Simulation summary

r²SCAN-D4//ωB97X-D3(BJ) gives gaseous NEtMe (name: ethylmethylaminyl radical) (remark: this method's mean absolute error is over its lab check's limit) an adiabatic electron affinity of 0.50 eV. ωB97M-V//ωB97X-D3(BJ) gives gaseous BCl(Me-amd) (name: chloro(N,N'-dimethylacetamidinato)boron) (remark: not checked against measurements) an adiabatic electron affinity of 0.51 eV. PBE0-D3(BJ)//ωB97X-D3(BJ) predicts that gaseous SnMe3(NHtBu) (name: (tert-butylamido)trimethyltin) (remark: not checked against measurements; the ion is at best metastable) has an adiabatic electron affinity of -0.50 eV and an anion vertical detachment energy of 0.89 eV. ωB97M-V//ωB97X-D3(BJ) gives gaseous Si(OMe)2(OPh) (name: dimethoxo(phenoxo)silicon) (remark: not checked against measurements) an adiabatic electron affinity of 1.97 eV. PBE0-D3(BJ)//ωB97X-D3(BJ) predicts that gaseous BMe(NMe2) (name: (dimethylamido)(methyl)boron) (remark: not checked against measurements; more diffuse functions might bind the anion more; the ion is at best metastable) has an adiabatic electron affinity of -0.25 eV and an anion vertical detachment energy of -0.04 eV. B2GP-PLYP-D3(BJ)//ωB97X-D3(BJ) gives gaseous Te(iPr)2 (name: diisopropyltellurium) (remark: not checked against measurements; the ion is at best metastable) an adiabatic electron affinity (the anion is in loosely held pieces) of -0.14 eV and an anion vertical detachment energy (the anion is in loosely held pieces) of 1.84 eV. r²SCAN-D4//ωB97X-D3(BJ) gives gaseous InMe3(NH3) (name: amminetrimethylindium) (remark: not checked against measurements; the ion is at best metastable; a dipole-bound anion wouldn't show in this basis) an adiabatic electron affinity (the anion is in loosely held pieces) of -0.10 eV. ωB97M-V//ωB97X-D3(BJ) gives gaseous Mo(NCMe)2 (name: bis(acetonitrile)molybdenum) (remark: not checked against measurements; spin-contaminated) an adiabatic electron affinity of 0.45 eV and an anion vertical detachment energy of 1.50 eV.